## Zr3Ru2Pd (P4/mmm)
r2SCAN results
E_form: -0.66 eV atom⁻¹

## C6H16N6O6 (P21/c)
r²SCAN+rVV10 results
E_form: -0.57 eV atom⁻¹

## Ti5CuIn4 (P4/mmm)
r2SCAN results
E_form: -0.22 eV atom⁻¹

## NaCdP (Pnma)
r2SCAN results
E_form: -0.46 eV atom⁻¹